First-principles data

Task: estimate the hybrid DFT (HSE06) result for chalcopyrite MgGeAs2.
Answer: volume 25 Å³/atom

Task: estimate the DFT (PBEsol) result for Mg2CdHgZn2Te6 (C2).
Answer: energy of formation -0.5 eV/atom

Q: What does vdW-DF2 give for a (11-20)-oriented surface of Sn2Pb3STe4 (R3m, #160) (6.7 Å thick film)?
A: The calculated smallest direct gap is 0.538 eV.

Q: What does DFT (r2SCAN) give for LaSrSi4 (I-4m2, #119)?
A: The density of states within about 0.4 eV of the Fermi level is 0.302 states/eV per atom.

Task: estimate the hybrid DFT (HSE06) result for substitutional hafnium on the zirconium site (Hf_Zr) in Nb2ZrCN2 (P-3m1, #164) (1 out of 4).
Answer: density of states within about 0.4 eV of the Fermi level 0.300 states/eV per atom

Task: estimate the HISS result for a (100)-oriented surface of NbYSi (I4/mmm, #139) (7.9 Å thick film).
Answer: calculated band gap 0.0 eV

Task: estimate the DFT (PBEsol) result for V4SO7 (Imm2) (close pair).
Answer: density of states within about 0.4 eV of the Fermi level 0.502 states/eV per atom, spin polarisation near the Fermi level 54.55 %, net spin moment of the cell 5.957 μB, largest spin moment on one atom 1.255 μB and interaction energy of the pair (negative for attraction) -0.306 eV

Task: estimate the DFT (r2SCAN) result for Cd3SnS2Te2 (Pmm2).
Answer: lattice constant a 4.139 Å, lattice constant b 5.834 Å, lattice constant c 8.319 Å, density 6.409 g/cm³, mean distance to the nearest neighbour 2.826 Å and mean distance from Te to its 6 nearest neighbours 3.027 Å

Q: What does DFT (r2SCAN) give for a neutral Zn vacancy (next to 4 Pt and 4 Zn) in La2Pt5Zn5 (Pmmm) (24-atom cell)?
A: The mean outward shift of the defect site's first shell of neighbours is 0.010 Å and the largest shift of a host atom is 0.070 Å.

Task: estimate the DFT (PBEsol) result for a (100)-oriented surface of Cd5S2Se3 (I-4m2, #119) (4.2 Å thick film).
Answer: electron affinity 3.9 eV

Q: What does PET-OMat-S (machine-learned potential) give for Sn4Cu2Ni (R-3m, #166)?
A: The lowest optical phonon at the zone centre (negative if imaginary) is 58.03 cm⁻¹.

Task: estimate the MS2 result for the (110) surface of CsBr2 (I4/mmm) (13.8 Å film).
Answer: electron affinity 3.1 eV